Computed values

CaAu₂Si₂ (I4/mmm) by WC → density of states within about 0.2 eV of the Fermi level 0.279 states/eV per atom
Fe5Al3 (Im-3m), -1% biaxial strain in the (001) plane by DFT-LDA → density of states within about 0.2 eV of the Fermi level 0.920 states/eV per atom, spin polarisation near the Fermi level -38.86 %, largest spin moment on one atom 2.045 μB, magnetocrystalline anisotropy (positive for an easy axis) -0.008 meV/atom, magnetocrystalline anisotropy per volume (positive for an easy axis) -0.121 MJ/m³, orbital moment of the most magnetic element 0.029 μB
Ti2W3Ni (C2) by GGA-PBEsol → density of states within about 0.2 eV of the Fermi level 0.962 states/eV per atom
Cr₃C₂ (Cmcm), (001)-plane biaxial strain: +3% by DFT-LDA → density of states within about 0.2 eV of the Fermi level 0.773 states/eV per atom
LaCdIn₂Al₄ (P4/mmm), uniaxial strain ∥ [110]: +1.5% by HSE12s → density of states within about 0.2 eV of the Fermi level 0.316 states/eV per atom
Hf₂InTe₄ (P2/m), uniaxial strain ∥ [010]: +2% by HSE06 hybrid DFT → density of states within about 0.2 eV of the Fermi level 0.326 states/eV per atom, energy relative to the unstrained cell 2.439 meV/atom, uniaxial stress, positive in tension 1.169 GPa
NbCo₄Ti₅ (P4/mmm) by DFT-LDA → density of states within about 0.2 eV of the Fermi level 1.267 states/eV per atom, largest spin moment on one atom 0.000 μB
TiCo₃Ni₅ (Imm2) by r2SCAN meta-GGA (remark: doubtful) → density of states within about 0.2 eV of the Fermi level 0.902 states/eV per atom, spin polarisation near the Fermi level -67.40 %, largest spin moment on one atom 1.832 μB
ZrNb₃Si₂ (Fmm2), (010)-plane biaxial strain: +1% by r2SCAN meta-GGA → density of states within about 0.2 eV of the Fermi level 0.636 states/eV per atom, energy relative to the unstrained cell 3.297 meV/atom, mean in-plane stress, positive in tension 3.394 GPa
La2PdZnSb2O2 (P-4m2), on the lattice of La2PdZnAs2O2 by HSE06 hybrid DFT → density of states within about 0.2 eV of the Fermi level 0.267 states/eV per atom
AgPdNiGa (Pmmm) by DFT-LDA → density of states within about 0.2 eV of the Fermi level 0.279 states/eV per atom
beta1-Ni₃Si, [110], [001] shear strain component = +3.6% by HSE06 hybrid DFT → density of states within about 0.2 eV of the Fermi level 0.333 states/eV per atom, mean Fermi velocity 1.924 10⁵ m/s, energy relative to the unstrained cell 5.907 meV/atom, shear stress 5.014 GPa
V₂CO (P6₃/mmc) by r²SCAN+D3(BJ) → density of states within about 0.2 eV of the Fermi level 0.546 states/eV per atom
AlAsS₂ (P2/c), at 6 gigapascals by vdW-DF3-opt2 → density of states within about 0.2 eV of the Fermi level 0.157 states/eV per atom
HfTiRh6 (P4/mmm) by GGA-PBEsol → density of states within about 0.2 eV of the Fermi level 0.915 states/eV per atom
Ni₄CuAl₃ (P4/mmm) by r2SCAN meta-GGA → density of states within about 0.2 eV of the Fermi level 0.499 states/eV per atom